Crystal & Space group & System & Functional & Strain energy per atom [meV atom⁻¹] & Uniaxial stress σ (positive in tension) [GPa] \\
\hline
Mg1 O2 Zn1 & R-3m & ε_[1-100] = +1.6%, uniaxial & LDA & 2.116 & 4.502 \\